At the harmonic transition-state theory on rev-vdW-DF2 level, the reaction Ni(Me-amd)* → Ni* + Me-amd* on Si-terminated NiSi2(111) precovered with 5.2 CH3 per nm² (1.15 nm² cell, Me-amd: N,N'-dimethylacetamidinate) (remark: this method missed its lab check on clean surfaces' barriers; the barrier may be too high, as the path starts above the reactants' lowest state; the saddle has no imaginary mode on a rigid slab) shows a log10 of the forward rate constant in s⁻¹ (200 °C) of -2.5, a log10 of the forward rate constant in s⁻¹ (300 °C) of 0.2, a log10 of the forward rate constant in s⁻¹ (400 °C) of 2.1 and a log10 of the backward rate constant in s⁻¹ (300 °C, per site at unit coverages) of 2.7. According to harmonic transition-state theory on rev-vdW-DF2, the reaction Al(N(CH3)2)2(hfac)* → Al(N(CH3)2)(hfac)* + N(CH3)2* on Al/Cu-terminated η2-CuAl(001) (axes b < c < a) (hfac: hexafluoroacetylacetonate) (remark: this method missed its lab check on barriers) has a log10 of the forward rate constant in s⁻¹ (200 °C) of 6.2, a log10 of the forward rate constant in s⁻¹ (300 °C) of 7.3, a log10 of the forward rate constant in s⁻¹ (400 °C) of 8.1, a log10 of the backward rate constant in s⁻¹ (300 °C, per site at unit coverages) of 5.6 and a log10 of the reaction probability per collision from the gas (300 °C) of 0.0.